Computed values

Crystal & Symmetry & System & Method & Remark & Result \\
\hline
C$_{38}$H$_{22}$ & P2$_1$/c, #14 & at 2 GPa & non-SCC DFTB+LJ (tight binding) & doubtful & hole conductivity effective mass (directional harmonic mean) 7.879 m_e \\
intermetallic Ni$_3$AgPb$_2$Bi & Cm, #8 & - & r2SCAN meta-GGA & - & N(E) within ~0.2 eV of E$_F$ 0.575 states/eV per atom \\
intermetallic Y$_3$Co$_7$Pt$_2$ & R$\bar{3}$m, #166 & - & SevenNet-0 (machine-learned potential) & - & minimum optical phonon frequency ω$_{min}$ at the Γ point (imaginary modes negative) 57.67 cm-1 \\
MnPbSb$_2$O$_8$ & Cmmm, #65 & - & DFT (PBEsol) & - & net magnetic moment μ 0.3 μ_B/atom \\
Cd$_4$Hg$_3$Se$_3$Te$_4$ & R3m, #160 & - & Stillinger-Weber (force field) & without LO-TO splitting & highest-frequency Γ mode without LO–TO splitting 243 cm-1 \\
ordered GeS$_{1.5}$Te$_{0.5}$ & P3m1, #156 & - & rev-vdW-DF2 & - & N(E) within ~0.2 eV of E$_F$ 0.363 states/eV per atom \\
intermetallic Ca$_5$Pb$_4$Al & P4/mmm, #123 & at 2 GPa & DFT-LDA & - & N(E) within ~0.2 eV of E$_F$ 0.356 states/eV per atom \\
intermetallic MgHfNbAg & P4mm, #99 & - & HSE06 hybrid DFT & - & computed energy band gap 0.0 eV \\
Sr4Au3Sn & Pmm2 & - & HLE17 & - & computed energy band gap 0.0 eV \\
intermetallic RhAl$_5$ & P$\bar{3}$m1, #164 & - & r2SCAN meta-GGA & - & N(E) within ~0.2 eV of E$_F$ 0.439 states/eV per atom \\
Si$_9$C$_7$ & P3m1, #156 & at 2 GPa & rev-vdW-DF2 & - & mean atomic volume 11 A^3/atom \\
CS2 & Cmce & at 2 GPa & rev-vdW-DF2 & doubtful & effective mass of electrons 1.03 m_e \\